Calculated properties

Calculations on Cr2IrB2 (space group Immm, no. 71) with r2SCAN meta-GGA yield an unscreened free-electron (Drude) plasma energy of 3.76 eV, a smallest principal value of unscreened ħω_p of 2.65 eV, a lowest plasmon energy of 23.84 eV, a total solar absorptance of an opaque surface of 43 %, a luminous transmittance T_lum for a 10 nm thin film of 17 % and a spectral extent of optical hyperbolicity of 0.00 eV.
With r2SCAN meta-GGA, we obtain for La2Pt2In (space group P4/mbm, no. 127) a formation energy of -1.16 eV atom⁻¹.
With HSE06 hybrid DFT, we obtain for C8H5CuN2O2 (space group P2_1/c, no. 14) a calculated Eg^dir of 1.88 eV and a calculated E_gap with SO coupling of 1.87 eV.
With r2SCAN meta-GGA, we obtain for LaYRh4In2 (space group P-6m2, no. 187) a spectral extent of optical hyperbolicity of 0.00 eV and an average imaginary part of the interband relative permittivity (800–2500 nm) of 43.
Calculations on Ba2SrAl2Ge2 (space group Immm) with r2SCAN meta-GGA yield a C44 of 18.9 GPa, a C55 of 15.6 GPa and a C66 of 32.5 GPa.
Calculations on TaVW4 (space group P4/mmm, no. 123) with r2SCAN meta-GGA yield an ε2^inter(0.5 eV) of 65, an ε2^inter(0.75 eV) of 43, an ε2^inter(1 eV) of 35, an ε2^inter(1.25 eV) of 34, an ε2^inter(1.5 eV) of 29 and an ε2^inter(2 eV) of 21.
With HSE06 hybrid DFT, we obtain for Ba4Ru3PoO12 (space group C2/m, no. 12) a calculated E_gap of 1.48 eV.
Calculations on CaAgAl4 (space group C2/m, no. 12) with r2SCAN meta-GGA yield an absorption cross section per unit volume of a small sphere in water from 400 to 700 nm of 11 μm²/μm³ and an absorption cross section per unit volume of a small sphere in water from 700 to 1350 nm of 3.3 μm²/μm³.
Calculations on La5Ir2AgIn2 (space group P4/mbm, no. 127) with r2SCAN meta-GGA yield a R(450 nm) of 48 %, a R(550 nm) of 50 %, a R(633 nm) of 53 % and a R(650 nm) of 55 %.
Calculations on Ge3AsP2 (space group C2/m, no. 12) with GW (G0W0@r²SCAN) yield a calculated E_gap of 1.23 eV.
With r²SCAN+U, we obtain for NaMgMnCl6 (space group C2/c, no. 15) an effective mass of electrons of 10.00 m_0.
With r²SCAN+U, we obtain for CoMnIO6 (space group P-31c, no. 163) an electric field gradient (EFG) Vzz at cobalt nuclei of -0.69 ×10²¹ V/m², a Co-site field-gradient asymmetry parameter of 0.00, a magnitude of CQ(Co) of 7.01 MHz, a highest ν_NQR(Co) of 1.50 MHz, an electric field gradient (EFG) Vzz at manganese nuclei of -1.53 ×10²¹ V/m² and a Mn-site field-gradient asymmetry parameter of 0.00.